formula  system  functional  height h of Sn above the top atoms of the bare surface [angstrom]  Δr(Sn) relative to the lattice site [angstrom]  distance between Sn and the closest Si atom [angstrom]  distance between Sn and the closest Ti atom [angstrom]  QTAIM charge of Sn [e]  maximum host-atom displacement Δr_max [angstrom]
Sn_Si in TiSi(210) (Si/Ti-terminated, site depth 3.4 Å)  b shortest, a longest axis (b < c < a)  rev-vdW-DF2  -3.26  0.15  2.55  2.62  -0.89  0.23